Calculations on the reaction RhCp(CO)2* + H* → Rh(CO)2* + CpH* on Rh(111) with rev-vdW-DF2 (remark: this method missed its lab check; the path may rise further; only an estimate, as no saddle converged) yield an activation energy relative to the separately adsorbed reactants of 0.42 eV.
With RPBE//rev-vdW-DF2, we obtain for the reaction Mo((CH3)3CN)2(N(CH3)2)2* + O* → Mo(CH3C(CH2)(CH3)N)((CH3)3CN)(N(CH3)2)2* + OH* on Mo(111) an activation energy relative to the separately adsorbed reactants of 0.78 eV.
With optB88-vdW//rev-vdW-DF2, we obtain for the CH₂C(O)CHCCHC* + O* → CHC(O)CHCCHC* + OH* step on the (0001) surface of Ru (remark: the same calculation in rev-vdW-DF2 missed its lab check) an activation energy relative to the separately adsorbed reactants of 2.06 eV.